Calculations on Al4GeS4 in Pa-3, No. 205 with r²SCAN yield an elastic tensor component C11 of 79.0 GPa, an elastic tensor component C12 of 24.3 GPa and an elastic tensor component C44 of 38.1 GPa.
With r²SCAN, we obtain for Ba2UO2(PO4)2 in P-1 an elastic tensor component C44 of 29.0 GPa, an elastic tensor component C55 of 32.9 GPa, an elastic tensor component C66 of 19.8 GPa, an elastic tensor component C14 of 8.6 GPa, an elastic tensor component C15 of -2.0 GPa and an elastic tensor component C16 of -5.0 GPa.
Calculations on SnNSe in P21/c, No. 14 with r2SCAN+rVV10 yield an elastic tensor component C46 of 8.3 GPa.
Calculations on CsVO(SO4)2 in P21/c, No. 14 with r²SCAN yield an elastic tensor component C44 of 25.6 GPa, an elastic tensor component C55 of 12.2 GPa, an elastic tensor component C66 of 7.7 GPa, an elastic tensor component C15 of -1.7 GPa, an elastic tensor component C25 of 1.0 GPa and an elastic tensor component C35 of 0.1 GPa.
With r²SCAN, we obtain for HfCuGa in P63mc, No. 186 an elastic tensor component C11 of 256 GPa, an elastic tensor component C12 of 95.3 GPa, an elastic tensor component C13 of 76.0 GPa, an elastic tensor component C33 of 227 GPa and an elastic tensor component C44 of 103 GPa.
With r²SCAN, we obtain for potassium lutetium diphosphate in P21/c, No. 14 an elastic tensor component C46 of -1.9 GPa.
Calculations on Co4ZnGa3 in P4/mmm, No. 123 with r²SCAN yield an elastic tensor component C11 of 233 GPa, an elastic tensor component C12 of 118 GPa, an elastic tensor component C13 of 113 GPa, an elastic tensor component C33 of 253 GPa, an elastic tensor component C44 of 124 GPa and an elastic tensor component C66 of 127 GPa.
With r²SCAN, we obtain for La2Pd3AgSi4 in P-4m2, No. 115 an elastic tensor component C11 of 206 GPa, an elastic tensor component C12 of 60.9 GPa, an elastic tensor component C13 of 95.6 GPa, an elastic tensor component C33 of 186 GPa, an elastic tensor component C44 of 70.0 GPa and an elastic tensor component C66 of 40.4 GPa.
With r²SCAN, we obtain for CuMgP2O7 in P-1, No. 2 an elastic tensor component C24 of -12.1 GPa, an elastic tensor component C25 of 25.1 GPa, an elastic tensor component C26 of 9.6 GPa, an elastic tensor component C34 of -10.0 GPa, an elastic tensor component C35 of 13.7 GPa and an elastic tensor component C36 of -8.4 GPa.
With r²SCAN, we obtain for Mg4Rh3Pd in I4/mmm, No. 139 an elastic tensor component C11 of 214 GPa, an elastic tensor component C12 of 62.4 GPa, an elastic tensor component C13 of 90.7 GPa, an elastic tensor component C33 of 187 GPa, an elastic tensor component C44 of 75.1 GPa and an elastic tensor component C66 of 46.1 GPa.
With r²SCAN, we obtain for Ag3ZnGa6 in P-3m1, No. 164 (remark: elastically unstable) an elastic tensor component C11 of 89.6 GPa, an elastic tensor component C12 of 70.8 GPa, an elastic tensor component C13 of 57.5 GPa, an elastic tensor component C33 of 166 GPa, an elastic tensor component C44 of -9.7 GPa and an elastic tensor component C14 of -3.8 GPa.
With r2SCAN+U+rVV10, we obtain for Ba2CoCl6 in P21/c, No. 14 an elastic tensor component C11 of 64.7 GPa, an elastic tensor component C12 of 31.5 GPa, an elastic tensor component C13 of 22.3 GPa, an elastic tensor component C22 of 62.4 GPa, an elastic tensor component C23 of 28.2 GPa and an elastic tensor component C33 of 69.4 GPa.